DFT results

| Compound | System | Theory | Remark | Result |
|---|---|---|---|---|
| bare anatase TiO2(101) | surface Ti atom (bonded to 7 O; 1.4 Å below the adsorbate-free surface's top heavy atom) beside reacted F2 (split into 2 × F (on Ti)), coverage 0.86 per nm² | PBEsol ΔSCF on r2SCAN+rVV10 geometries | its lab check passed, but had no case like this; its calibration, in a metal, may not carry over; other products may be lower; less sure for a transition metal in a compound | Ti 2p3/2 BE (vs. E<sub>vac</sub> of the adsorbate-free surface, one-point calibration to experiment) 463.12 eV |
| bare TiN(100) | surface Ti atom (bonded to 5 N, and to C of the adsorbate; 0.1 Å above the adsorbate-free surface's top heavy atom) beside intact adsorbed butanal, coverage 0.86 per nm² | RPBE ΔSCF on r2SCAN+rVV10 geometries | its lab check passed, but had no case like this; its calibration, in a metal, may not carry over | Ti 2p3/2 core-level binding energy (CLBE, Fermi-level reference, aligned to one measured peak) 454.93 eV |
| bare (001) surface of C54-TiSi<sub>2</sub> | surface Ti atom (bonded to 8 Si, and to N of the adsorbate; 0.1 Å above the adsorbate-free surface's top heavy atom; one of 2 alike) beside intact adsorbed Hf(NMe2)4, surface coverage 0.64 nm⁻² | PBEsol ΔSCF on r2SCAN+rVV10 geometries | its lab check passed, but had no case like this; the thin slab distorts; the surface is metastable, as it has a lower form; its calibration, in a metal, may not carry over | Ti 2p3/2 core-level binding energy (CLBE, Fermi-level reference, aligned to one measured peak) 454.13 eV |
| H-terminated Si(100)-(2×1) (one H per dimer atom) | Ti atom (in C6H18N3Ti; bonded to 3 N, and to Si of the surface) of the adsorbed product of the step Si-H* + Ti(NMe2)4 → Si-Ti(NMe2)3* + HNMe2, surface coverage 0.85 nm⁻² | HSE06 ΔSCF on r2SCAN+rVV10 geometries | its lab check passed, but had no case like this; its calibration, in a metal, may not carry over; the product may have lower forms; less sure for a transition metal in a compound | Ti 2p3/2 BE (vs. E<sub>vac</sub> of the adsorbate-free surface, one-point calibration to experiment) 460.13 eV |
| TiN(001)/monoclinic HfO<sub>2</sub>(010)/TiN(001) capacitor with excess oxygen (3.7 atoms/nm²) | Ti atom (bonded to 6 N at 2.10 to 2.15 Å; 4.2 Å into the electrode from the electrode's outer plane) in a stack | PBEsol ΔSCF on r2SCAN geometries | atoms' shifts narrowly missed their lab check; one small model of the interface | Ti 2p3/2 core-electron binding energy (CEBE) from the Fermi level, with one-line calibration to experiment 455.43 eV; shift in Ti 2p binding energy from its average over the electrode's interior titanium atoms 0.00 eV; initial-state (IS) term of the Ti 2p core-level shift (CLS) with the mean line inside the electrode set to zero 0.00 eV; final-state effect on the titanium 2p binding energy relative to the average inside the electrode 0.00 eV |